| Crystal | Symmetry | Case | Theory | Remark | Result |
|---|---|---|---|---|---|
| Cd$_3$InGaO$_6$ | R3m | $\mathrm{N_{O}}$ (site 5 of 6), with 4.17% nitrogen | r2SCAN | - | net spin magnetization integrated over the cell 1 Bohr magnetons; maximum spin magnetic moment on a single atom 0.585 Bohr magnetons |
| AlNbCN | P3m1 | (11$\bar{2}$0)-oriented surface, thickness t = 9.7 Å | r2SCAN | - | theoretical E$_{gap}$ 0.00 eV |
| Ti$_8$In$_{19}$Hg | Cmmm | - | HSE06 | doubtful: the average over energy may be far from the value at the Fermi level itself, and can even change the other way | DOS within ~0.4 eV of E$_F$ 0.524 states/eV per atom |
| BaSi4O9 | P-6c2 | Bi substituting for Si (6-fold site), 1 in 8 | PBEsol | doubtful: two programs disagree under PBEsol | substitution energy E$_{sub}$ 6.45 eV |
| LaInAl | Pnma | neutral $\mathrm{In_{La}}$, 24-site supercell | PBEsol | - | DOS within ~0.4 eV of E$_F$ 0.647 states/eV per atom |
| Sr$_2$CaPdAl$_3$Ge$_2$ | Amm2 | - | PBEsol | - | theoretical E$_{gap}$ 0.00 eV |
| Ir$_4$ZnSn$_7$ | Immm | small pair separation | optB88-vdW | - | DOS within ~0.4 eV of E$_F$ 0.516 states/eV per atom |
| Cs$_2$In$_2$As$_2$O | C2/m | (010)-oriented surface, thickness t = 4.3 Å | PBEsol | - | surface energy per unit area 0.42 J m⁻² |
| B11 TiAg | P4/nmm | Mn substituting for Ti, 1 in 16 | MACE-MPA-0 (machine-learned potential) | - | substitution energy E$_{sub}$ 0.60 eV |
| MgZn$_4$Se$_4$S | C2 | - | HSE06 | - | volume 23.0 Å³ per atom |
| beta-PbO2 | P42/mnm | Ga substituting for Pb, 1 in 8 | r2SCAN | - | a-axis length 4.950 Å; lattice parameter c 3.358 Å; avg. dopant–NN distance (6 neighbors) 2.021 Å; lattice volume change on a per-atom basis -3.311 % |
| Y$_2$CuAl$_3$ | P6$_3$/mmc | (10$\bar{1}$0)-oriented surface, thickness t = 14.3 Å | r²SCAN+D3(BJ)-ATM | - | electron work function 3.16 eV |
| SnSSe | C2/c | - | r²SCAN+D3(BJ) | - | formation energy from the elements -0.52 eV per atom |
| RbGeO6I | P312 | neutral Ge interstitial, 27-atom cell, from the pure elements | HSE06 | - | ΔE$_f$ 0.89 eV |
| HfZrSn | P4/nmm | (100)-oriented surface, thickness t = 10.2 Å | r2SCAN | - | electron work function 3.95 eV |
| KTlSe$_3$ | Cmc2$_1$ | (110)-oriented surface, thickness t = 12.0 Å | TASK | - | EA 3.15 eV |
| AuSnSb | P3m1 | neutral $\mathrm{Sn_{Sb}}$, 27-site supercell | HSE06 | doubtful | DOS within ~0.4 eV of E$_F$ 0.451 states/eV per atom |
| Pd15AgSn4 | P4/mmm | - | r2SCAN | - | a-axis length 4.004 Å; lattice parameter c 19.86 Å |
| V5RuGa2 | P-4m2 | neutral Ga-on-V antisite (site 1 of 2), 32-atom cell, from the pure elements | HSE06 | doubtful: it includes the strain energy of another functional's geometry | ΔE$_f$ 0.10 eV |
| NiAlP | - | (110)-oriented film, thickness t ≈ 12 Å (ordered-cell indices), Tl substitution at the outermost Al sites | r2SCAN | - | DOS within ~0.2 eV of E$_F$ 0.389 states/eV per atom |
| Zr$_6$CoSn$_2$ | P$\bar{6}$2m | - | TM | - | DOS within ~0.4 eV of E$_F$ 1.039 states/eV per atom |
| Zr$_2$V$_3$IrGa$_2$ | Imm2 | - | r²SCAN+rVV10 | - | DOS within ~0.4 eV of E$_F$ 0.942 states/eV per atom; spin polarisation in the vicinity of the Fermi level 17.37 %; maximum spin magnetic moment on a single atom 2.157 Bohr magnetons |
| Hg$_2$SSe | I$\bar{4}$2d | - | PBEsol+D3 | - | theoretical HOMO-LUMO energy gap ΔE$_{HL}$ 0.000 eV |
| CdGa$_4$O$_7$ | C2/c | $\mathrm{Hg_{Ga}}$ (site 2 of 2), 1 out of 8 | r2SCAN | - | substitution energy E$_{sub}$ 6.34 eV |
| Sn$_5$Ge$_8$Si | Imm2 | $\mathrm{P_{Ge}}$ (site 6 of 8), 1 out of 16 | SG4 | - | DOS within ~0.4 eV of E$_F$ 0.157 states/eV per atom |
| Ga$_6$Te$_2$Se$_3$S | Cm | 2D sheet, 1-layer | HSE06+D3(BJ) | doubtful | ionisation energy 5.96 eV |
| zirconium triselenide | P2$_1$/m | $\mathrm{Bi_{Se}}$ (site 3 of 3), with 8.33% bismuth | rVV10 | - | DOS within ~0.4 eV of E$_F$ 0.335 states/eV per atom |
| ScPd5Te | P4/mmm | Br substituting for Te, 1 in 4 | optB88-vdW | - | DOS within ~0.4 eV of E$_F$ 0.475 states/eV per atom |
| Sn2GeSi | Pm | neutral Ge-on-Si antisite (next to 1 Ge and 3 Sn), 24-atom cell | r2SCAN | - | average nearest-neighbor outward relaxation at the defect site 0.032 Å; largest displacement of a host atom 0.034 Å |
| rock-salt tin selenide | Fm$\bar{3}$m | $\mathrm{Cu_{Sn}}$, 1 out of 16 | r2SCAN | doubtful: the cells may differ in a second way, such as a distortion that only some of them made, so their differences needn't come from the stated change | substitution energy E$_{sub}$ 0.46 eV |
| CsRbPdH$_4$ | P$\bar{4}$n2 | - | SCAN | - | electron effective mass 1.06 m_e |
| HgZnTe$_2$ | Pna2$_1$ | - | HISS | - | theoretical direct gap E$_g$,dir 1.329 eV |